At the PET-OMat-S (machine-learned potential) level, the neutral Au vacancy (11-fold site) in MgAu5Al (P4/mmm, No. 123) (28-atom supercell, elemental reference states) shows a defect formation enthalpy ΔHf of 0.9 eV.
According to PBEsol, a neutral In-on-Ga antisite (next to 1 P and 3 Sb) in ordered In0.5Ga0.5P0.25Sb0.75 (P3m1, No. 156) (32-atom supercell, elemental reference states) has a defect formation enthalpy ΔHf of 0.3 eV.
According to r²SCAN, a neutral Ga-on-Al antisite (next to 4 N) in Ga6Al2N5As3 (P1, No. 1) (32-atom supercell, elemental reference states) has a defect formation enthalpy ΔHf of 1.5 eV.
At the r²SCAN+D3(BJ) level, a neutral Ir self-interstitial in Y3IrPdAgIn3 (P3, No. 143) (27-atom supercell, elemental reference states) shows a defect formation enthalpy ΔHf of 1.5 eV.
At the HSE06 level, a neutral Ta vacancy (site 2 of 4) in Ta8Nb2C5 (P-1) (30-atom cell, from the pure elements) (remark: doubtful: it includes the strain energy of another functional's geometry) shows a defect formation enthalpy ΔHf of 6.0 eV.
At the revTPSS level, a neutral As self-interstitial in ZrIrAs (Imm2, No. 44) (24-atom supercell, elemental reference states) (remark: doubtful: it includes the strain energy of another functional's geometry) shows a defect formation enthalpy ΔHf of 2.2 eV.
At the WC level, the neutral Mg vacancy in Ba2MgSeO6 (Fm-3m, No. 225) (40-atom supercell, elemental reference states) (remark: doubtful: it includes the strain energy of another functional's geometry) shows a defect formation enthalpy ΔHf of 6.8 eV.
At the r²SCAN level, a neutral Ag-on-Si antisite (site 1 of 3) in La2Ni3AgSi4 (P-4m2, No. 115) (30-atom supercell, elemental reference states) shows a defect formation enthalpy ΔHf of 1.8 eV.
At the MACE-MPA-0 (machine-learned potential) level, a neutral Ca-on-Ni antisite in CaPdNi3B (P6/mmm) (36-atom cell, from the pure elements) shows a defect formation enthalpy ΔHf of 1.7 eV.
At the r²SCAN level, neutral Li in an interstitial position in TiSi3C4 (Amm2, No. 38) (64-atom supercell, elemental reference states) shows a defect formation enthalpy ΔHf of 1.1 eV.
According to PBEsol, the neutral Ti vacancy (6-fold site) in Ti3Nb2Al2C3 (R-3m, No. 166) (40-atom supercell, elemental reference states) has a defect formation enthalpy ΔHf of 7.0 eV.
At the PBEsol level, a neutral Ti-on-Cu antisite (9-fold site) in MgTiCu4 (P4/mmm) (24-atom cell, from the pure elements) shows a defect formation enthalpy ΔHf of 1.0 eV.
At the r²SCAN level, a neutral Zr vacancy in Hf2ZrC3 (C2/m) (24-atom cell, from the pure elements) shows a defect formation enthalpy ΔHf of 9.8 eV.
At the rMS-RPBEl level, a neutral Al-on-La antisite in LaIrAl (Pnma, No. 62) (24-atom supercell, elemental reference states) (remark: doubtful: it includes the strain energy of another functional's geometry) shows a defect formation enthalpy ΔHf of 1.2 eV.
At the MACE-MPA-0 (machine-learned potential) level, a neutral Te-on-Ti antisite in Ti3Te (Pm-3n, No. 223) (32-atom supercell, Ti-rich conditions) shows a defect formation enthalpy ΔHf of 1.7 eV.
At the r²SCAN level, the neutral Sr vacancy (13-fold site) in Sr2Au3Bi (Fmmm, No. 69) (36-atom supercell, elemental reference states) shows a defect formation enthalpy ΔHf of 3.6 eV.